Simulation summary

Within r2SCAN on HSE06 geometries, a nearest-neighbor S_O–S_O pair in m-hafnium dioxide (charge +1, spin 1/2, on the O site with 3 Hf at a mean 2.08 Å and the O site with 3 Hf at a mean 2.08 Å, about C1 symmetry, nucleus: Hf with 6 O at 2.04 to 2.26 Å and 1 S at 2.60 Å, 2.6 Å from the atom with the most spin) (remark: this charge is never the stable one; the isotropic part lacks core polarization) is found to have an isotropic component of the ¹⁷⁷Hf hyperfine tensor of -8.44 MHz and a ¹⁷⁷Hf anisotropic hyperfine parameter b (A∥ = a + 2b) of -0.38 MHz.